Crystal; Space group; System; Method; Remark; Result
Cs4Cl3Br; I4/mmm; (100) surface, 7.0 Å film; PBEsol+D3; -; calculated smallest direct gap 4.387 eV
ScHf2Si2; P4/mbm; -; TM; -; density of states within about 0.2 eV of the Fermi level 0.949 states/eV per atom
Cs4TeSeO8; Cmmm, orthorhombic; -; DFT-PBEsol; doubtful; hole mass (harmonic mean over directions) 1.333 m_e
NiSeO3; Pnma, orthorhombic; V_Ni× center, periodic cell with 40 atoms; optPBE-vdW; not the ground state; "net spin moment of the cell 12 μB; largest spin moment on one atom 1.583 μB"
SnZr2; I4/mcm, tetragonal; (101) slab, film 8.7 angstroms in thickness; optB88-vdW; -; density of states within about 0.2 eV of the Fermi level 0.902 states/eV per atom
TaW6; I4/mmm; -; optB86b-vdW; -; density of states within about 0.2 eV of the Fermi level 0.346 states/eV per atom
Al2SSe2; I4_1md, tetragonal; V_Al× center, vs. pure elements, 30 atoms/cell; DFT (LDA); -; formation energy 3.61 eV
cubic SnCa2; Fm-3m, cubic; -; DFT-r2SCAN; -; formation energy -0.76 eV/atom